DFT results

spinel CuCr2Se4, +1.6% strain along the [001] axis, no transverse cell relaxation by DFT-PBEsol => electronic DOS in a window of about ±0.4 eV centered on the Fermi energy 0.352 states/eV per atom, spin polarisation of the electronic states near the Fermi level 66.67 %, largest atomic spin magnetic moment 2.778 μB, ΔE vs. the undeformed cell 1.830 meV/atom, axial stress under uniaxial loading (tensile positive) 1.988 GPa; vs measured: unstrained CuCr2Se4 (spinel, Fd-3m): ordered moment = 2.3179 μB (for Cr, 298 K, B site)
niobium titanium oxide NbTi3O8 (P2/m), +1% (010) biaxial strain by rSCAN (remark: doubtful) => electronic DOS in a window of about ±0.4 eV centered on the Fermi energy 0.304 states/eV per atom
As3Al3N4Sb2 (P3m1) by DFT (r2SCAN) => electronic DOS in a window of about ±0.4 eV centered on the Fermi energy 0.360 states/eV per atom
Co4B3 (C2/c) by rev-vdW-DF2 (remark: doubtful: the average over energy may be far from the value at the Fermi level itself, and can even change the other way) => electronic DOS in a window of about ±0.4 eV centered on the Fermi energy 0.929 states/eV per atom
ruthenium cobalt silicide RuCo3Si8 (C2/m), at 3 GPa by AM05 => electronic DOS in a window of about ±0.4 eV centered on the Fermi energy 0.395 states/eV per atom
sigma-phase Ta2Al, at 5 GPa by DFT-PBE => electronic DOS in a window of about ±0.4 eV centered on the Fermi energy 0.619 states/eV per atom
Ru (I4/mmm) by DFT-PBE => electronic DOS in a window of about ±0.4 eV centered on the Fermi energy 1.996 states/eV per atom
silver copper oxide Ag2CuO3 (C2/c) by DFT-PBEsol => electronic DOS in a window of about ±0.4 eV centered on the Fermi energy 0.493 states/eV per atom
C5Si7 (P3m1) by vdW-DF => electronic DOS in a window of about ±0.4 eV centered on the Fermi energy 0.173 states/eV per atom
Ti-Co-Ni-Sn compound Ti4Co3Ni5Sn4 (P-43m) by DFT-PBEsol (remark: doubtful: the average over energy may be far from the value at the Fermi level itself, and can even change the other way) => electronic DOS in a window of about ±0.4 eV centered on the Fermi energy 0.888 states/eV per atom
molybdenum rhenium sulfide Mo3ReS8 (P-6m2), +0.8% (0001) biaxial strain by GFN1-xTB (tight binding) (remark: doubtful: it relaxed to a cell whose proportions differ from the given one's by over 8%) => electronic DOS in a window of about ±0.4 eV centered on the Fermi energy 0.203 states/eV per atom, ΔE vs. the undeformed cell 1.382 meV/atom, mean in-plane stress σ∥ (positive = tensile) 1.515 GPa
hafnium zirconium carbide Hf5Zr2C7 (C2/m), under biaxial strain of -3% in the (100) plane, other dimensions fixed by DFT-PBEsol => electronic DOS in a window of about ±0.4 eV centered on the Fermi energy 0.145 states/eV per atom, ΔE vs. the undeformed cell 45.97 meV/atom, mean in-plane stress σ∥ (positive = tensile) -21.11 GPa